hexagonal LaNiCu2 (P63/mmc), yttrium atom occupying a lanthanum lattice site (Y_La), Y doping level: 25% by optPBE-vdW → D(E) averaged from about 0.4 eV below to about 0.4 eV above EF 0.723 states/eV per atom
(010)-oriented orthorhombic Au4CuGa surface (Cmmm), 16.3 Å thick by vdW-DF3-opt2 → D(E) averaged from about 0.2 eV below to about 0.2 eV above EF 0.279 states/eV per atom
antiferrodistortive SrTiO3, cadmium atom occupying a titanium lattice site (Cd_Ti), 1/8 substitution by GGA-PBEsol (remark: doubtful: the cell isn't fully relaxed) → ΔE_sub 10.23 eV
monoclinic Ga3AlBAs5 (Cm), tin atom occupying a gallium lattice site (Sn_Ga) (site 2 of 3), 1/15 substitution by GGA-PBEsol → calculated largest Eg near the Fermi energy 0.544 eV, calculated gap between the highest occupied and lowest unoccupied levels 0.000 eV
CaLaAgSe3 (P21/m), neutral Se vacancy (next to 1 Ag), 24-atom cell, from the pure elements by r²SCAN+D4 (remark: doubtful: it includes the strain energy of another functional's geometry) → defect formation enthalpy ΔHf 3.62 eV
hexagonal V5Si3 (P63/mcm) by PBEsol+DMFT → maximum long-time d-shell magnetic moment in the paramagnetic phase 0.470 μB, highest instantaneous on-site magnetic moment of the d electrons 1.950 μB
In4AlN2As3 (R3m), (11-20) surface, 3.9 Å film by HSE12 (remark: doubtful: this k-mesh is coarse for a metal) → IP 5.92 eV
monoclinic V2Al3 (C2/m), neutral aluminum on the vanadium site (Al_V), 30-site supercell, μ_V at the V-rich limit by mBEEF (remark: doubtful: it includes the strain energy of another functional's geometry) → defect formation enthalpy ΔHf 1.14 eV
monoclinic TaNb3Ni4Si4 (Pm) by GGA-PBEsol → mean atomic volume 13.2 Å³/atom
cubic AgAl7 (Fm-3m), cadmium atom occupying a silver lattice site (Cd_Ag), 1/4 substitution by r2SCAN meta-GGA (remark: doubtful) → D(E) averaged from about 0.4 eV below to about 0.4 eV above EF 0.316 states/eV per atom
(11-20)-oriented rhombohedral Zr2AlN surface (R-3m), 4.8 Å thick by HSE06 hybrid DFT → D(E) averaged from about 0.2 eV below to about 0.2 eV above EF 0.328 states/eV per atom
GaAl2N3, (010) film, about 14 Å thick ({110} on the underlying cubic axes), with Sc for the outermost Al by HSEsol → calculated direct gap Eg,dir 3.256 eV
Ag4GeSb3 (Pm-3m) by GGA-PBEsol → mean atomic volume 22.1 Å³/atom
rhombohedral InGa4P2Sb3 (R3m), neutral vacancy on the gallium sublattice (V_Ga) (site 1 of 4), simulation box of 30 atoms by MS0 → D(E) averaged from about 0.4 eV below to about 0.4 eV above EF 0.246 states/eV per atom
orthorhombic LiBC2O4F2 (Cmcm), chlorine atom occupying an oxygen lattice site (Cl_O) (site 1 of 2), 1/16 substitution by DD-PBE0 → calculated gap between the highest occupied and lowest unoccupied levels 5.410 eV, total spin moment per cell 1 μB, maximum local spin moment 0.299 μB
orthorhombic ordered In0.875Al0.125Sb (Amm2), neutral interstitial aluminum (Al_i), 32-atom cell, μi = μi(pure element) by GGA-PBEsol (remark: doubtful) → defect formation enthalpy ΔHf 1.67 eV
hexagonal NaBa3Ru2O9 (P63/mmc), manganese atom occupying a ruthenium lattice site (Mn_Ru), 1/4 substitution by vdW-DF2 (remark: not the ground state) → total spin moment per cell 8.999 μB, maximum local spin moment 1.932 μB
(0001)-oriented rhombohedral Pd surface (R-3m), 4.5 Å thick by GGA-PBEsol → work function 5.35 eV [experiment: Pd (Fm-3m): work function 4.99 eV (Richardson value, thermionic emission)]
(010)-oriented monoclinic PdAu6In2 surface (C2/m), 4.1 Å thick by r2SCAN meta-GGA → mean nearest-neighbour distance 2.752 Å, separation of the film's two opposite outermost atomic planes 2.833 Å, shortest interatomic contact 2.736 Å
rhombohedral ScTlSe2 (R-3m) by GGA-PBEsol → directional harmonic mean hole mass ⟨1/mh*⟩⁻¹ 0.212 m_e
(110)-oriented tetragonal TaWSi4 surface (P4/mmm), 9.1 Å thick by GGA-PBEsol → work function 4.33 eV
triclinic V9Se8 (P1), chlorine atom occupying a selenium lattice site (Cl_Se) (site 2 of 8), 1/16 substitution by r²SCAN+SOC (remark: doubtful: it includes the strain energy of another functional's geometry) → ΔE_sub 0.74 eV
Ta4InSe4S4 (F-43m), (001) surface, 15.6 Å film by GGA-PBEsol → D(E) averaged from about 0.2 eV below to about 0.2 eV above EF 0.369 states/eV per atom
MnCoGe (P-62m), (10-10) surface, 15.8 Å film by HSE06 hybrid DFT → calculated energy band gap 0.00 eV
Pt8Ag (P-31m), (10-10) surface, 8.3 Å film by GGA-PBEsol → surface energy 2.37 J/m2
Zr4N4BrClI2 (Fmm2) by BEEF-vdW (remark: doubtful: it includes the strain energy of another functional's geometry) → E_f -1.63 eV atom⁻¹
rhombohedral Fe5Co3 (R-3m), aluminum atom occupying an iron lattice site (Al_Fe) (next to 5 Co and 3 Fe), 1/20 substitution by GGA-PBEsol → ΔE_sub -1.05 eV
TiV2C2 (Immm), N substituting for C, 12.5% N by r2SCAN meta-GGA → D(E) averaged from about 0.4 eV below to about 0.4 eV above EF 0.412 states/eV per atom
MgScGa (P-62m), (10-10) surface, 12.0 Å film by SG4 → work function 3.37 eV
tetragonal Pt3RhNi2Al6 (I4mm) by r2SCAN meta-GGA → mean atomic volume 13.4 Å³/atom
hexagonal TiAl2 (P63/mmc), neutral vacancy on the aluminum sublattice (V_Al) (site 2 of 2), 36-site supercell, μ_Ti at the Ti-rich limit by optB88-vdW (remark: doubtful: it includes the strain energy of another functional's geometry) → defect formation enthalpy ΔHf 0.22 eV
Pd2AuSi4 (R-3m) by r2SCAN meta-GGA → D(E) averaged from about 0.4 eV below to about 0.4 eV above EF 0.298 states/eV per atom